First-principles data

With r2SCAN, we obtain for Ir1 La1 Si1 (I4₁md, no. 109) a crystal density of 9.13 g/cm^3, a signed distance to the hull of all other phases (positive above) of 72 meV/atom, an atomization energy per atom of 6.27 eV/atom and a total DOS at the Fermi energy of 0.42 per eV per atom.
With PBE, we obtain for Co1 Cr2 O5 (C2/c, no. 15) a crystal density of 5.27 g/cm^3, a signed distance to the hull of all other phases (positive above) of 25 meV/atom, an atomization energy per atom of 5.24 eV/atom and a total DOS at the Fermi energy of 0.21 per eV per atom.
With r2SCAN, we obtain for Mn1 O3 V1 (Cc, no. 9) a crystal density of 5.02 g/cm^3, a signed distance to the hull of all other phases (positive above) of 47 meV/atom, an atomization energy per atom of 5.64 eV/atom and a total DOS at the Fermi energy of 0.14 per eV per atom.
With r²SCAN+D4, we obtain for Au1 Cl1 Te2 (Cmcm, no. 63) a crystal density of 7.40 g/cm^3 and a signed distance to the hull of all other phases (positive above) of 43 meV/atom.
Calculations on O4 Rb5 Tl1 (Cmc2₁, no. 36) with r2SCAN yield a crystal density of 4.68 g/cm^3, a signed distance to the hull of all other phases (positive above) of 26 meV/atom and an atomization energy per atom of 2.89 eV/atom.
With r2SCAN, we obtain for H1 Mg1 Rh3 (Pm3̄m, no. 221) a crystal density of 9.34 g/cm^3, a signed distance to the hull of all other phases (positive above) of 29 meV/atom, an atomization energy per atom of 4.32 eV/atom and a total DOS at the Fermi energy of 0.48 per eV per atom.
Calculations on Mo8 Pt1 Ti1 (P2/m, no. 10) (NM calculation) with PBE yield a crystal density of 10.62 g/cm^3, an atomization energy per atom of 6.26 eV/atom and a total DOS at the Fermi energy of 0.70 per eV per atom.
With r2SCAN, we obtain for Au2 Yb1 (I4/mmm, no. 139) a crystal density of 15.07 g/cm^3, a signed distance to the hull of all other phases (positive above) of -35 meV/atom, an atomization energy per atom of 3.78 eV/atom and a total DOS at the Fermi energy of 1.51 per eV per atom.
Calculations on Ag1 Al2 Cl7 (P2/c, no. 13) with r²SCAN+rVV10 yield a crystal density of 2.69 g/cm^3, a signed distance to the hull of all other phases (positive above) of 35 meV/atom and an atomization energy per atom of 3.57 eV/atom.
Calculations on GdPdSn (Pnma) with PBE yield a crystal density of 9.26 g/cm^3, a signed distance to the hull of all other phases (positive above) of 13 meV/atom, an atomization energy per atom of 4.43 eV/atom and a total DOS at the Fermi energy of 0.61 per eV per atom.
Calculations on Cr1 F5 Ti1 (C2/c, no. 15) with r2SCAN yield a crystal density of 3.35 g/cm^3, a signed distance to the hull of all other phases (positive above) of 36 meV/atom and an atomization energy per atom of 5.03 eV/atom.
Calculations on Ba1 Ni1 O2 (Ima2, no. 46) with r²SCAN+U yield a crystal density of 5.66 g/cm^3.
Calculations on Pt1 Ti1 (Cmcm, no. 63) with PBE yield a crystal density of 12.54 g/cm^3, a signed distance to the hull of all other phases (positive above) of 22 meV/atom, an atomization energy per atom of 6.32 eV/atom and a total DOS at the Fermi energy of 0.86 per eV per atom.
Calculations on RhO(OH) (Pmn21) with r2SCAN yield a crystal density of 6.85 g/cm^3 and an atomization energy per atom of 4.38 eV/atom.
Calculations on Ba2 Cu1 O5 Zr1 (P4/mmm, no. 123) with PBEsol yield a crystal density of 6.33 g/cm^3 and a total DOS at the Fermi energy of 0.10 per eV per atom.
Calculations on Co1 Mn1 Se3 (R3c, no. 161) with r2SCAN yield a crystal density of 6.24 g/cm^3, a signed distance to the hull of all other phases (positive above) of 100 meV/atom, an atomization energy per atom of 3.58 eV/atom and a total DOS at the Fermi energy of 0.29 per eV per atom.